hexagonal Pt-Ag-In compound PtAgIn6 [P-6m2, no. 187] by MS0 → V/N 23 Å3/atom
trigonal SSe5Ti3 [P3m1, no. 156], pressure: 2 GPa by rVV10 (remark: without LO-TO splitting) → highest Γ-point phonon frequency 340 cm⁻¹
PdSn [P63/mmc] by DFT-PBEsol (remark: without LO-TO splitting) → highest Γ-point phonon frequency 221 cm⁻¹
Si4GeSn3 [Pmm2] by DFT-r2SCAN → formation enthalpy 0.1 eV per atom
AuCuGaAl [Cmme], on the lattice of IrCuGaAl by DFT-PBEsol → DOS within ~0.2 eV of EF 0.377 states/eV per atom
tetragonal V-Pd compound V5Pd [P4/mmm, no. 123] by DFT-r2SCAN → elastic stiffness constant C33 294.4 GPa, elastic stiffness constant C44 13.87 GPa, Poisson's ratio (Hill) 0.419, longitudinal acoustic velocity (polycrystalline average) 5.740 km/s, shear sound speed (polycrystalline) 2.143 km/s, Debye temperature from elastic constants 304.1 K
rhombohedral Al-Zn compound AlZn3 [R-3m, no. 166], biaxial ε∥ = +3%, (0001) plane by DFT-r2SCAN → DOS within ~0.2 eV of EF 0.267 states/eV per atom
orthorhombic NbPSe [Immm, no. 71] by SevenNet-0 (machine-learned potential) → lowest ω_opt(Γ) (< 0 if imaginary) 78.36 cm⁻¹
tetragonal CSi5Y8 [I-4, no. 82] by DFT-r2SCAN → density ρ 4.394 g/cm³, average nearest-neighbour interatomic distance 2.735 Å, a-axis length 8.583 Å, c 8.861 Å, average distance from the Y site to its first coordination shell 3.130 Å
orthorhombic AlAsGa4Sb4 [Imm2, no. 44] by PET-OMat-S (machine-learned potential) (remark: without LO-TO splitting) → highest Γ-point phonon frequency 329 cm⁻¹
triclinic AlBr5H2 [P1, no. 1] by PET-OMat-S+D3(BJ) (machine-learned potential) (remark: without LO-TO splitting) → highest Γ-point phonon frequency 2274 cm⁻¹
rhombohedral As3Ga7P3Sb [R3m, no. 160] by HISS+SOC → computed bandgap energy 0.7 eV
tetragonal CdGeK2O4 [I-4, no. 82] by SevenNet-l3i5 (machine-learned potential) → B0 45 GPa
cubic Cs2AuBr (cesium gold bromide) [Fm-3m, no. 225] by DFT-r2SCAN → B0 14 GPa
tetragonal AgCuHgS4Sn [I-4, no. 82], biaxial ε∥ = +0.5%, (100) plane by DFT-HSE06 → V/N 23 Å3/atom
GaCl [C2/m], +2.4% shear strain between [100] and [010] by optPBE-vdW → strain energy per atom 0.578 meV/atom, stress in shear 0.268 GPa